Calculated properties

We ran r²SCAN+SOC on M-YTaO4 (C2/c) (+1% uniaxial strain along [100]) and found that its strain energy per atom is 0.712 meV per atom and its longitudinal stress in uniaxial tension (+) or compression (−) is 1.835 GPa.
We ran PET-OMat-S (machine-learned potential) on Sr2AgAs (R-3m) and found that its bulk elastic modulus is 24 GPa.